First-principles data

Compound  Symmetry  System  Functional  Remark  Result
InGaAlP₃  P3m1  (11-20) surface plane, 7.9 Å slab  HSE06@PBE  -  CBM depth below vacuum 3.89 eV
SnSiO₄  Cmmm  (010) surface plane, 13.0 Å slab  DFT (PBE)  -  valence band maximum below the vacuum level 7.26 eV
HfZr₃O₈  Pmm2  substitutional tin on the zirconium site (SnZr) (site 1 of 2), site fraction 1/6  PBE0@PBE  -  calculated widest gap in the density of states around E_F 6.470 eV; calculated electronic gap between occupied and empty levels 6.470 eV
Hf2Zr2Si4SeS3  I4mm  -  DFT (PBE)  -  bulk modulus 77 GPa
GeSi2  C2/m  -  DFT (PBE)  -  lattice constant a 13.04 Å; unit cell dimension b 3.938 Å; unit cell dimension c 5.562 Å
monoclinic ZnWO₄  -  (001) surface plane, 7.4 Å slab  DFT (PBEsol)  -  valence band maximum below the vacuum level 7.60 eV
Li₂AgCd  F-43m  -  PET-OMAD-S (machine-learned potential)  -  heat of formation -0.23 eV/atom
NiCrO₄  C2/m  ultrathin sheet, 2 layers thick  DFT-LDA  -  N(E) within ~0.2 eV of E_F 0.561 states/eV per atom; near-E_F spin polarization 61.84 %; largest single-site spin moment (m_max) 1.482 μ_B
HfSi₂  -  slab model of the (001) surface, approximately 9 Å thick, with Ta on the outermost Hf sites  r2SCAN meta-GGA  -  calculated bandgap energy 0.00 eV
ThCr2Si2-type LaCo₂P₂  I4/mmm  (101) surface plane, 3.5 Å slab  DFT (PBE)  doubtful: it includes the strain energy of another functional's geometry  E_surf 1.48 J m⁻²
CoNi4Al5  P4/mmm  (110) surface, 8.0 Å film  MEAM (force field)  -  E_surf 1.53 J m⁻²
PbSi₃CGe₃  Cm  -  DFT (PBEsol)  -  volume 19.8 Å³/atom